Simulation summary

monoclinic W3MoSSe7 (#8), neutral missing tungsten atom (VW) (next to 6 Se), 24-atom simulation cell, with respect to the elemental phases by PET-OMat-S+D3(BJ) (machine-learned potential) -> formation enthalpy 4.44 eV
Sr2GeTe4 (Ama2), neutral Te vacancy (site 1 of 3), 28-atom cell, from the pure elements by PET-OMat-S (machine-learned potential) -> formation enthalpy 1.09 eV
trigonal Hf2NbMn8Al (#156), neutral aluminum antisite on the manganese site (AlMn) (next to 6 Mn), 36-atom simulation cell, with respect to the elemental phases by DFT (r2SCAN) (remark: doubtful) -> formation enthalpy -2.55 eV
Nb4MoCN4 (P3m1), neutral Mo vacancy, 40-atom cell, from the pure elements by hybrid DFT (HSE06) (remark: doubtful: it includes the strain energy of another functional's geometry) -> formation enthalpy 5.96 eV
Mg14MnGa (P-6m2), neutral Mg vacancy (next to 10 Mg and 2 Mn), 48-atom cell, from the pure elements by rMS-RPBEl (remark: doubtful: it includes the strain energy of another functional's geometry) -> formation enthalpy 0.93 eV
tetragonal Ba2MgAl7 (#115), neutral missing barium atom (VBa), 30-atom simulation cell, with respect to the elemental phases by MACE-MPA-0 (machine-learned potential) -> formation enthalpy 3.07 eV
tetragonal Cd2STe (#122), neutral native cadmium interstitial (Cd_i), 40-atom simulation cell, with respect to the elemental phases by r2SCAN+D3(BJ)+SOC (remark: doubtful: it includes the strain energy of another functional's geometry) -> formation enthalpy 2.10 eV
monoclinic Co3Ni4Al7 (#6), neutral cobalt antisite on the nickel site (CoNi) (site 1 of 4), 28-atom simulation cell, with respect to the elemental phases by hybrid DFT (HSE06) (remark: doubtful: it includes the strain energy of another functional's geometry) -> formation enthalpy -2.10 eV
rhombohedral Nb3Mo4 (#160), neutral molybdenum antisite on the niobium site (MoNb) (site 3 of 3), supercell of 28 atoms, under molybdenum-rich conditions by DFT (PBEsol) -> formation enthalpy -0.16 eV
tetragonal lead monoxide (#87), neutral missing oxygen atom (VO), supercell of 24 atoms, under lead-rich conditions by rVV10 -> formation enthalpy 0.84 eV
PtPdAgGa (P4mm), neutral Ag-on-Pt antisite, 32-atom cell, from the pure elements by r2SCAN+SOC (remark: doubtful: it includes the strain energy of another functional's geometry) -> formation enthalpy 0.86 eV
Zr4Ag (I4/mmm), neutral Zr-on-Ag antisite, 25-atom cell, Zr-rich by OFR2 (remark: doubtful: it includes the strain energy of another functional's geometry) -> formation enthalpy 1.06 eV
monoclinic Sr2MgZnBi4 (#5), neutral missing magnesium atom (VMg), 32-atom simulation cell, with respect to the elemental phases by PET-OMat-S+D3(BJ) (machine-learned potential) -> formation enthalpy 0.94 eV
monoclinic Pb2Cd2SnSe5 (#12), neutral missing cadmium atom (VCd), 30-atom simulation cell, with respect to the elemental phases by hybrid DFT (HSE06) (remark: doubtful: it includes the strain energy of another functional's geometry) -> formation enthalpy 1.23 eV
tetragonal SrNiSi (#129), neutral native nickel interstitial (Ni_i), 24-atom simulation cell, with respect to the elemental phases by DFT (PBEsol) -> formation enthalpy 0.62 eV
MoSTe (P3m1), neutral Mo-on-Te antisite (site 1 of 3), 36-atom cell, from the pure elements by BEEF-vdW (remark: doubtful: it includes the strain energy of another functional's geometry) -> formation enthalpy 3.44 eV
trigonal Ge7SiC4 (#156), neutral germanium antisite on the carbon site (GeC) (site 1 of 4), 36-atom simulation cell, with respect to the elemental phases by DFT (r2SCAN) -> formation enthalpy -0.63 eV
SrCuF4 (I4/mcm), neutral Cu vacancy, 24-atom cell, from the pure elements by r2SCAN+rVV10 -> formation enthalpy 5.12 eV
trigonal Hf2ZrS4Te2 (#156), neutral hafnium antisite on the zirconium site (HfZr), 36-atom simulation cell, with respect to the elemental phases by rVV10 -> formation enthalpy 0.15 eV
TlAsSe3 (P21), neutral Se-on-As antisite, 40-atom cell, from the pure elements by DFT (LDA) (remark: doubtful: it includes the strain energy of another functional's geometry) -> formation enthalpy 0.94 eV
triclinic Ag3As2O8 (#2), neutral missing silver atom (VAg) (4-fold site), 26-atom simulation cell, with respect to the elemental phases by PET-OMAD-S (machine-learned potential) -> formation enthalpy 1.88 eV
Na2SrO2 (P-3m1), neutral Na vacancy, 45-atom cell, from the pure elements by DFT (r2SCAN) -> formation enthalpy 2.75 eV
LiLa2SbO6 (P21/c), neutral La vacancy, 40-atom cell, from the pure elements by DFT (r2SCAN) -> formation enthalpy 13.93 eV
YTlGeBr6 (P312), neutral Br vacancy, 27-atom cell, from the pure elements by DFT (r2SCAN) -> formation enthalpy 3.20 eV